Calculated properties

Formula & Case & Method & Remark & Indium-115 quadrupolar coupling C_Q [MHz] \\
\hline
amorphous InGaZnO₄ generated with a cooling rate of 270 K/ps & In atom (bonded to 6 O; 2.63 Å from the defect) at interstitial H (charge +1; as a hydroxyl; nearest metals Ga at 2.4 Å, In at 2.6 Å, In at 2.8 Å, Zn at 2.9 Å and Ga at 3.1 Å) & HSE06 on r²SCAN geometries & such values missed their lab check, which had only other elements; a learned potential made the glass & 245 \\